Calculated properties

- BeCd4SeTe4 [R3m, rhombohedral]: DFT-HSE06 calculated bandgap 1.39 eV
- MgV5 [Cmmm, orthorhombic]: DFT-HSE06 calculated bandgap 0.00 eV
- XA-type CoFe2Si: HISS calculated bandgap 0.00 eV
- Zn4S3Se [P-4m2], at 4 GPa: r2SCAN+D4+SOC calculated bandgap 2.58 eV
- Hf4InAl [P-6m2], on the lattice of Sc4InAl: DFT-HSE06 calculated bandgap 0.00 eV
- HfSnSiGeO7 [P1, triclinic]: optPBE-vdW calculated bandgap 3.06 eV
- ScIn3O6 [R-3, rhombohedral]: DFT-r2SCAN calculated bandgap 2.52 eV
- BaSrLaTaO6 [R3]: DD-RSH-CAM calculated bandgap 6.40 eV
- Sr2SSe [R-3m, rhombohedral]: PBEsol+D3(BJ) calculated bandgap 2.03 eV
- Sr2Mg3O5 [Immm]: rVV10 calculated bandgap 1.75 eV
- InZnTiHf [P4mm, tetragonal]: MS-B86bl calculated bandgap 0.00 eV
- Ga4AsP2Sb [I-4, tetragonal]: DFT-r2SCAN calculated bandgap 1.13 eV